[r²SCAN+rVV10] acetylacetone (enol) adsorbed on Si(100)-(2×1), with one Br on each dimer atom, coverage 0.85 per nm², intact: deformation energy of the surface = 0.00 eV, deformation energy of the adsorbate = 0.01 eV, interaction energy of the deformed adsorbate and surface = -0.47 eV, nonlocal dispersion term of the adsorption energy = -0.28 eV